Simulation summary

NbSi2 (P6222), isolated [10-10] wire in vacuum, 0.82 nm in diameter,, Nb10Si20 per period, 30 atoms in total by r2SCAN → broken-bond fraction of the ideal bulk-truncated structure (bulk bonds ≤ 3.14 Å) 28 %, fraction of undercoordinated atoms in the ideal bulk-cut structure 80 %